| Crystal | Space group | System | Method | Remark | Result |
|---|---|---|---|---|---|
| FeB-type hafnium monosilicide | - | - | TASK | not checked against measurements | Sharvin conductance per unit area through the (001) plane 0.212 ×10¹⁵ S/m²; Sharvin conductance per unit area through the (100) plane 0.229 ×10¹⁵ S/m²; Sharvin conductance per unit area through the (010) plane 0.246 ×10¹⁵ S/m²; Sharvin conductance per unit area through the (110) plane 0.239 ×10¹⁵ S/m²; Sharvin conductance per unit area through the (101) plane 0.222 ×10¹⁵ S/m²; Sharvin conductance per unit area through the (011) plane 0.239 ×10¹⁵ S/m² |
| LuRh | Pm-3m | r2SCAN structure | HSE06 | - | Sharvin conductance per unit area through the (001) plane 0.443 ×10¹⁵ S/m²; Sharvin conductance per unit area through the (110) plane 0.469 ×10¹⁵ S/m²; Sharvin conductance per unit area through the (111) plane 0.475 ×10¹⁵ S/m² |
| CaPt2 | P63/mmc, hexagonal | DFT-r2SCAN optimised crystal structure | r2SCAN with spin–orbit coupling | - | Sharvin conductance per unit area through the (0001) plane 0.250 ×10¹⁵ S/m²; Sharvin conductance per unit area through the (10-10) plane 0.309 ×10¹⁵ S/m²; Sharvin conductance per unit area through the (11-20) plane 0.315 ×10¹⁵ S/m²; Sharvin conductance per unit area through the (10-11) plane 0.307 ×10¹⁵ S/m² |
| BaCu8As4 | I4/m, tetragonal | DFT-r2SCAN optimised crystal structure | LAK | - | Sharvin conductance per unit area through the (001) plane 0.467 ×10¹⁵ S/m²; Sharvin conductance per unit area through the (100) plane 0.234 ×10¹⁵ S/m²; Sharvin conductance per unit area through the (110) plane 0.239 ×10¹⁵ S/m²; Sharvin conductance per unit area through the (101) plane 0.453 ×10¹⁵ S/m²; Sharvin conductance per unit area through the (111) plane 0.439 ×10¹⁵ S/m² |
| Ti3Ni4 | R-3 | r2SCAN structure | PBEsol | - | Sharvin conductance per unit area through the (0001) plane 0.540 ×10¹⁵ S/m²; Sharvin conductance per unit area through the (10-10) plane 0.399 ×10¹⁵ S/m²; Sharvin conductance per unit area through the (11-20) plane 0.397 ×10¹⁵ S/m²; Sharvin conductance per unit area through the (10-11) plane 0.511 ×10¹⁵ S/m² |
| CaPd5 | P6/mmm | - | HSE06 | not checked against measurements; this method has a lower state, which isn't used | Sharvin conductance per unit area through the (0001) plane 0.848 ×10¹⁵ S/m²; Sharvin conductance per unit area through the (10-10) plane 0.575 ×10¹⁵ S/m²; Sharvin conductance per unit area through the (11-20) plane 0.582 ×10¹⁵ S/m²; Sharvin conductance per unit area through the (10-11) plane 0.809 ×10¹⁵ S/m²; orientation-averaged ballistic conductance per unit area 0.728 ×10¹⁵ S/m² |
| nickel beryllide | Pm-3m, cubic | - | LAK | not checked against measurements; the lattice has imaginary phonons at 295 K in one or more functionals | Sharvin conductance per unit area through the (001) plane 0.910 ×10¹⁵ S/m²; Sharvin conductance per unit area through the (110) plane 0.847 ×10¹⁵ S/m²; Sharvin conductance per unit area through the (111) plane 0.863 ×10¹⁵ S/m²; orientation-averaged ballistic conductance per unit area 0.868 ×10¹⁵ S/m² |
| Cs7O | P-6m2, hexagonal | DFT-r2SCAN optimised crystal structure | LAK | - | Sharvin conductance per unit area through the (0001) plane 0.0928 ×10¹⁵ S/m²; Sharvin conductance per unit area through the (10-10) plane 0.0967 ×10¹⁵ S/m²; Sharvin conductance per unit area through the (11-20) plane 0.0990 ×10¹⁵ S/m²; Sharvin conductance per unit area through the (10-11) plane 0.103 ×10¹⁵ S/m² |
| fluorite-type platinum dialuminide | Fm-3m, cubic | DFT-r2SCAN optimised crystal structure | HSE06 | - | Sharvin conductance per unit area through the (001) plane 0.930 ×10¹⁵ S/m²; Sharvin conductance per unit area through the (110) plane 0.901 ×10¹⁵ S/m²; Sharvin conductance per unit area through the (111) plane 0.934 ×10¹⁵ S/m² |
| Y2Rh3Ge | R-3m, rhombohedral | - | PBEsol | not checked against measurements | Sharvin conductance per unit area through the (0001) plane 0.796 ×10¹⁵ S/m²; Sharvin conductance per unit area through the (10-10) plane 0.448 ×10¹⁵ S/m²; Sharvin conductance per unit area through the (11-20) plane 0.432 ×10¹⁵ S/m²; Sharvin conductance per unit area through the (10-11) plane 0.513 ×10¹⁵ S/m²; orientation-averaged ballistic conductance per unit area 0.579 ×10¹⁵ S/m² |
| HfCuGa | P63/mmc, hexagonal | DFT-r2SCAN optimised crystal structure | r2SCAN with spin–orbit coupling | the lattice has imaginary phonons at 295 K in one or more functionals | Sharvin conductance per unit area through the (0001) plane 0.703 ×10¹⁵ S/m²; Sharvin conductance per unit area through the (10-10) plane 0.629 ×10¹⁵ S/m²; Sharvin conductance per unit area through the (11-20) plane 0.651 ×10¹⁵ S/m²; Sharvin conductance per unit area through the (10-11) plane 0.700 ×10¹⁵ S/m² |
| ScCu4Sn | F-43m, cubic | DFT-r2SCAN optimised crystal structure | PBEsol | the lattice has imaginary phonons at 295 K in one or more functionals | Sharvin conductance per unit area through the (001) plane 0.618 ×10¹⁵ S/m²; Sharvin conductance per unit area through the (110) plane 0.630 ×10¹⁵ S/m²; Sharvin conductance per unit area through the (111) plane 0.638 ×10¹⁵ S/m² |
| Nb3Ir | Pm-3n, cubic | DFT-r2SCAN optimised crystal structure | LAK | - | Sharvin conductance per unit area through the (001) plane 0.477 ×10¹⁵ S/m²; Sharvin conductance per unit area through the (110) plane 0.487 ×10¹⁵ S/m²; Sharvin conductance per unit area through the (111) plane 0.505 ×10¹⁵ S/m² |
| PtTl2 | I4/mcm | r2SCAN structure | r2SCAN with spin–orbit coupling | - | Sharvin conductance per unit area through the (001) plane 0.361 ×10¹⁵ S/m²; Sharvin conductance per unit area through the (100) plane 0.453 ×10¹⁵ S/m²; Sharvin conductance per unit area through the (110) plane 0.427 ×10¹⁵ S/m²; Sharvin conductance per unit area through the (101) plane 0.389 ×10¹⁵ S/m²; Sharvin conductance per unit area through the (111) plane 0.411 ×10¹⁵ S/m² |
| rutile-type osmium dioxide | - | DFT-r2SCAN optimised crystal structure | r2SCAN with spin–orbit coupling | - | Sharvin conductance per unit area through the (001) plane 0.335 ×10¹⁵ S/m²; Sharvin conductance per unit area through the (100) plane 0.326 ×10¹⁵ S/m²; Sharvin conductance per unit area through the (110) plane 0.344 ×10¹⁵ S/m²; Sharvin conductance per unit area through the (101) plane 0.336 ×10¹⁵ S/m²; Sharvin conductance per unit area through the (111) plane 0.337 ×10¹⁵ S/m² |
| MgCu4In | F-43m | - | TASK | not checked against measurements | Sharvin conductance per unit area through the (001) plane 0.826 ×10¹⁵ S/m²; Sharvin conductance per unit area through the (110) plane 0.871 ×10¹⁵ S/m²; Sharvin conductance per unit area through the (111) plane 0.835 ×10¹⁵ S/m²; orientation-averaged ballistic conductance per unit area 0.852 ×10¹⁵ S/m² |
| ScPtZn | Cmcm, orthorhombic | r2SCAN-optimized geometry with lattice parameters a < c < b | r2SCAN with spin–orbit coupling | - | Sharvin conductance per unit area through the (111) plane 0.546 ×10¹⁵ S/m² |
| tungsten aluminum boride MAB phase | - | - | PBEsol | not checked against measurements | Sharvin conductance per unit area through the (111) plane 0.394 ×10¹⁵ S/m²; orientation-averaged ballistic conductance per unit area 0.342 ×10¹⁵ S/m² |
| MoPt2 | Immm, orthorhombic | - | RPBE | not checked against measurements; the lattice has imaginary phonons at 295 K in one or more functionals | Sharvin conductance per unit area through the (111) plane 1.04 ×10¹⁵ S/m²; orientation-averaged ballistic conductance per unit area 0.873 ×10¹⁵ S/m² |
| lutetium monosilicide | Cmcm, orthorhombic | r²SCAN geometry, c < a < b setting | r2SCAN with spin–orbit coupling | - | Sharvin conductance per unit area through the (111) plane 0.573 ×10¹⁵ S/m² |
| Lu6Ni2Sn | Immm | r2SCAN structure, axes a < b < c | r²SCAN | - | Sharvin conductance per unit area through the (001) plane 0.165 ×10¹⁵ S/m²; Sharvin conductance per unit area through the (100) plane 0.187 ×10¹⁵ S/m²; Sharvin conductance per unit area through the (010) plane 0.172 ×10¹⁵ S/m²; Sharvin conductance per unit area through the (110) plane 0.181 ×10¹⁵ S/m²; Sharvin conductance per unit area through the (101) plane 0.181 ×10¹⁵ S/m²; Sharvin conductance per unit area through the (011) plane 0.169 ×10¹⁵ S/m² |
| NiPdTe | Pnma | r2SCAN structure, axes b < c < a | r²SCAN | - | Sharvin conductance per unit area through the (001) plane 0.416 ×10¹⁵ S/m²; Sharvin conductance per unit area through the (100) plane 0.393 ×10¹⁵ S/m²; Sharvin conductance per unit area through the (010) plane 0.570 ×10¹⁵ S/m²; Sharvin conductance per unit area through the (110) plane 0.530 ×10¹⁵ S/m²; Sharvin conductance per unit area through the (101) plane 0.404 ×10¹⁵ S/m²; Sharvin conductance per unit area through the (011) plane 0.521 ×10¹⁵ S/m² |
| SrNi2P4 | Fddd, orthorhombic | structure optimized with r2SCAN, axes chosen so that c > b > a | r2SCAN with spin–orbit coupling | - | Sharvin conductance per unit area through the (001) plane 0.254 ×10¹⁵ S/m²; Sharvin conductance per unit area through the (100) plane 0.279 ×10¹⁵ S/m²; Sharvin conductance per unit area through the (010) plane 0.370 ×10¹⁵ S/m²; Sharvin conductance per unit area through the (110) plane 0.304 ×10¹⁵ S/m²; Sharvin conductance per unit area through the (101) plane 0.279 ×10¹⁵ S/m²; Sharvin conductance per unit area through the (011) plane 0.352 ×10¹⁵ S/m² |
| Lu2Au | Pnma | r2SCAN structure, axes b < a < c | LAK | - | Sharvin conductance per unit area through the (001) plane 0.195 ×10¹⁵ S/m²; Sharvin conductance per unit area through the (100) plane 0.168 ×10¹⁵ S/m²; Sharvin conductance per unit area through the (010) plane 0.256 ×10¹⁵ S/m²; Sharvin conductance per unit area through the (110) plane 0.240 ×10¹⁵ S/m²; Sharvin conductance per unit area through the (101) plane 0.185 ×10¹⁵ S/m²; Sharvin conductance per unit area through the (011) plane 0.248 ×10¹⁵ S/m² |
| CaZn2Ge2 | I4/mmm, tetragonal | DFT-r2SCAN optimised crystal structure | r²SCAN | - | Sharvin conductance per unit area through the (001) plane 0.282 ×10¹⁵ S/m²; Sharvin conductance per unit area through the (100) plane 0.323 ×10¹⁵ S/m²; Sharvin conductance per unit area through the (110) plane 0.325 ×10¹⁵ S/m²; Sharvin conductance per unit area through the (101) plane 0.322 ×10¹⁵ S/m²; Sharvin conductance per unit area through the (111) plane 0.324 ×10¹⁵ S/m² |
| MnP-type molybdenum monoarsenide | Pnma, orthorhombic | crystal structure from r2SCAN, cell edges b, a, c in order of increasing length | LAK | - | Sharvin conductance per unit area through the (001) plane 0.296 ×10¹⁵ S/m²; Sharvin conductance per unit area through the (100) plane 0.428 ×10¹⁵ S/m²; Sharvin conductance per unit area through the (010) plane 0.393 ×10¹⁵ S/m²; Sharvin conductance per unit area through the (110) plane 0.402 ×10¹⁵ S/m²; Sharvin conductance per unit area through the (101) plane 0.376 ×10¹⁵ S/m²; Sharvin conductance per unit area through the (011) plane 0.379 ×10¹⁵ S/m² |
| RhGa3 | Cmcm, orthorhombic | r2SCAN-optimized geometry with lattice parameters a < c < b | HSE06 | - | Sharvin conductance per unit area through the (111) plane 0.423 ×10¹⁵ S/m² |
| B31 nickel monosilicide | - | crystal structure from r2SCAN, cell edges b, a, c in order of increasing length | LAK | - | Sharvin conductance per unit area through the (001) plane 0.510 ×10¹⁵ S/m²; Sharvin conductance per unit area through the (100) plane 0.631 ×10¹⁵ S/m²; Sharvin conductance per unit area through the (010) plane 0.559 ×10¹⁵ S/m²; Sharvin conductance per unit area through the (110) plane 0.599 ×10¹⁵ S/m²; Sharvin conductance per unit area through the (101) plane 0.619 ×10¹⁵ S/m²; Sharvin conductance per unit area through the (011) plane 0.559 ×10¹⁵ S/m² |
| LuNiAl2 | Cmcm, orthorhombic | r2SCAN-optimized geometry with lattice parameters a < c < b | HSE06 | - | Sharvin conductance per unit area through the (001) plane 0.338 ×10¹⁵ S/m²; Sharvin conductance per unit area through the (100) plane 0.551 ×10¹⁵ S/m²; Sharvin conductance per unit area through the (010) plane 0.374 ×10¹⁵ S/m²; Sharvin conductance per unit area through the (110) plane 0.546 ×10¹⁵ S/m²; Sharvin conductance per unit area through the (101) plane 0.504 ×10¹⁵ S/m²; Sharvin conductance per unit area through the (011) plane 0.390 ×10¹⁵ S/m² |
| LaAu2Si2 | I4/mmm | r2SCAN structure | HSE06 | - | Sharvin conductance per unit area through the (001) plane 0.425 ×10¹⁵ S/m²; Sharvin conductance per unit area through the (100) plane 0.424 ×10¹⁵ S/m²; Sharvin conductance per unit area through the (110) plane 0.413 ×10¹⁵ S/m²; Sharvin conductance per unit area through the (101) plane 0.428 ×10¹⁵ S/m²; Sharvin conductance per unit area through the (111) plane 0.419 ×10¹⁵ S/m² |
| tetratin triphosphide | R-3m, rhombohedral | DFT-r2SCAN optimised crystal structure | PBEsol | - | Sharvin conductance per unit area through the (0001) plane 0.288 ×10¹⁵ S/m²; Sharvin conductance per unit area through the (10-10) plane 0.428 ×10¹⁵ S/m²; Sharvin conductance per unit area through the (11-20) plane 0.439 ×10¹⁵ S/m²; Sharvin conductance per unit area through the (10-11) plane 0.425 ×10¹⁵ S/m² |
| CaRu2Ge2 | I4/mmm | r2SCAN structure | r2SCAN with spin–orbit coupling | - | Sharvin conductance per unit area through the (001) plane 0.185 ×10¹⁵ S/m²; Sharvin conductance per unit area through the (100) plane 0.351 ×10¹⁵ S/m²; Sharvin conductance per unit area through the (110) plane 0.341 ×10¹⁵ S/m²; Sharvin conductance per unit area through the (101) plane 0.342 ×10¹⁵ S/m²; Sharvin conductance per unit area through the (111) plane 0.339 ×10¹⁵ S/m² |